PBEsol (partly with r2SCAN force constants) + T-matrix and Boltzmann transport run on 4H-carborundum, substitutional As impurity at the Si site (As_Si), 4H polytype, quasicubic silicon site, +1 charge state, defect density 1 × 10²⁰ cm⁻³, without phonon-electron scattering, orientational average (remark: the same calculation in r2SCAN missed its lab check on dopants that give free carriers; the defect's scattering is probably a little low) finished: reduction of the lattice thermal conductivity at 300 K = 48 %, added thermal resistivity at 300 K = 2.2 m K/kW